Computed values

crystal  symmetry  case  method  remark  E$_{vac}$ − E$_F$ [eV]
tetragonal MgLaY  I4mm  (100) surface, d$_{slab}$ = 3.7 Å  DFT-r2SCAN  -  3.0
CaGe3  I4/mmm  (100) surface, 7.6 Å film  DFT-PBEsol  -  3.7
HfZrS$_2$Te$_2$  -  two-dimensional (2D) nanosheet  vdW-DF2  -  5.3
tetragonal RhPtNi$_2$  I$\bar{4}$m2  (100) surface, d$_{slab}$ = 5.5 Å  DFT-PBEsol  -  5.2
tetragonal TaRh$_4$Al$_5$  P4/mmm  (110) surface, d$_{slab}$ = 4.2 Å  SG4  -  4.5
tetragonal Ti$_3$Ta$_2$Ru$_4$Co  P4mm  (110) surface, d$_{slab}$ = 4.3 Å  DFT-PBEsol  -  4.4
Ca$_2$Ag  -  (10$\bar{1}$0) surface slab, ≈7-Å-thick layer  DFT-HSE06  -  2.8
monoclinic Mn$_2$TiS$_4$  C2/m  (010) surface, d$_{slab}$ = 8.2 Å  DFT-r2SCAN  doubtful  5.1
tetragonal Ti$_2$WRu  P4/mmm  (110) surface, d$_{slab}$ = 6.5 Å  optB88-vdW  -  4.7
Hf$_2$TaSSe$_5$  -  neutral V$_{Hf}$ (next to 2 S and 4 Se) in a sheet, 27-atom supercell  HISS  doubtful  6.4
Ti4Al  Imma  (100) surface, 8.8 Å film  rev-vdW-DF2  -  4.2
orthorhombic ZrInSn  Cmcm  (001) surface, d$_{slab}$ = 6.2 Å  HSEsol  -  4.0
orthorhombic Ca$_2$Pt$_2$Sn  Immm  (100) surface, d$_{slab}$ = 6.7 Å  DFT-r2SCAN  -  3.4
orthorhombic Ni$_8$Sn$_2$Sb  Immm  (001) surface, d$_{slab}$ = 10.9 Å  r2SCAN+rVV10  -  4.6
monoclinic ZnAl$_3$  C2/m  (010) surface, d$_{slab}$ = 7.0 Å  DFT-HSE06  -  4.1
cubic PtPS  P2$_1$3  (110) surface, d$_{slab}$ = 8.2 Å  DFT-PBEsol  -  5.3
MnAl  -  (100) film, about 8 Å thick (on the ordered crystal's own axes)  MS-PBEl  -  4.6
orthorhombic CuTiGe  Pnma  (010) surface, d$_{slab}$ = 9.5 Å  DFT-r2SCAN  -  4.4
monoclinic Ti$_3$Cu$_2$Al$_4$  C2/m  (110) surface, d$_{slab}$ = 11.2 Å  HISS  -  4.0
orthorhombic IrB  Cmcm  (100) surface, d$_{slab}$ = 4.0 Å  DFT-r2SCAN  -  5.2
orthorhombic PdAu$_3$In  Cmcm  (110) surface, d$_{slab}$ = 8.0 Å  DFT-PBEsol  -  4.8
tetragonal BaMgAg$_2$In  I$\bar{4}$m2  (100) surface, d$_{slab}$ = 4.5 Å  DFT-PBEsol  -  3.0
tetragonal LaY$_5$Al$_4$  P4/mmm  (110) surface, d$_{slab}$ = 10.0 Å  DFT-HSE06  -  3.3
tetragonal Hf$_2$CoGe$_2$  P4/mbm  (100) surface, d$_{slab}$ = 6.2 Å  DFT-HSE06  -  4.0